r²SCAN run on NiGeP (P21/c) finished: Ni 3d contribution to N(E_F) in states per eV per Ni atom = 0.13, Ge 4s contribution to N(E_F) in states per eV per Ge atom = 0.021, Ge 4p contribution to N(E_F) in states per eV per Ge atom = 0.085, P 3p contribution to N(E_F) in states per eV per P atom = 0.11
r²SCAN run on copper manganese hafnium sulfide CuMnHfS4 (#74) finished: Cu 3d contribution to N(E_F) in states per eV per Cu atom = 0.074, Mn 3d contribution to N(E_F) in states per eV per Mn atom = 0.14, Hf 5d contribution to N(E_F) in states per eV per Hf atom = 0.042, S 3p contribution to N(E_F) in states per eV per S atom = 0.075
r²SCAN run on cobalt niobium sulfide Co2Nb9S6 (#189) finished: Co 3d contribution to N(E_F) in states per eV per Co atom = 0.49, Nb 4d contribution to N(E_F) in states per eV per Nb atom = 0.49, S 3p contribution to N(E_F) in states per eV per S atom = 0.059
r²SCAN run on Sr2RhPd3In4 intermetallic (#115) finished: Sr 4d contribution to N(E_F) in states per eV per Sr atom = 0.40, Rh 4d contribution to N(E_F) in states per eV per Rh atom = 0.59, Pd 4d contribution to N(E_F) in states per eV per Pd atom = 0.22, In 5s contribution to N(E_F) in states per eV per In atom = 0.069, In 5p contribution to N(E_F) in states per eV per In atom = 0.55
r²SCAN run on gadolinium manganese germanide GdMn2Ge2 (#139) finished: Gd 5d contribution to N(E_F) in states per eV per Gd atom = 0.66, Gd 4f contribution to N(E_F) in states per eV per Gd atom = 0.035, Mn 3d contribution to N(E_F) in states per eV per Mn atom = 0.60, Ge 4s contribution to N(E_F) in states per eV per Ge atom = 0.028, Ge 4p contribution to N(E_F) in states per eV per Ge atom = 0.21
r²SCAN run on Mo2N (R-3m) finished: Mo 4d contribution to N(E_F) in states per eV per Mo atom = 0.73, N 2p contribution to N(E_F) in states per eV per N atom = 0.094
r²SCAN run on Mn3FeCo4 intermetallic (#123) finished: Mn 3d contribution to N(E_F) in states per eV per Mn atom = 0.66, Fe 3d contribution to N(E_F) in states per eV per Fe atom = 0.099, Co 3d contribution to N(E_F) in states per eV per Co atom = 0.58
r²SCAN run on Ni3Zn4 intermetallic (#176) finished: Ni 3d contribution to N(E_F) in states per eV per Ni atom = 0.68, Zn 3d contribution to N(E_F) in states per eV per Zn atom = 0.011